Crystal & Case & Theory & Remark & Result \\
\hline
otherwise clean InAs(111)B-2×2 & reaction C2H5* → H* + C2H4(g) (β-hydride elimination; the group's β H atom goes to a surface As atom that is bonded to its site) at two atoms of one trimer (As-C2H5 and bare As), 1.92 nm² cell & r²SCAN+rVV10 & other bonds change too; the saddle covers only part of the step; the surface rearranged as it relaxed & H-As distance at the transition state (a bond that the reaction forms) 1.72 Å; C-H distance at the transition state (a bond that the reaction breaks) 1.47 Å; As-C distance at the transition state (a bond that the reaction breaks, shorter of two) 3.89 Å; As-C distance at the transition state (a bond that the reaction breaks, longer of two) 4.11 Å; lower bound on the transition state's imaginary frequency 1142 cm-1 \\
rutile (TiO₂) & Os_Ti center, N↑ − N↓ equivalent to 3 μB at q = +1 and 2 μB at q = 0 & DFT (r2SCAN) & depends on the cell's size; the host also self-traps holes; such barriers missed their lab check, and real ones can be far lower & classical capture barrier from the configuration-coordinate curves (hole capture at charge 0) 0.21 eV \\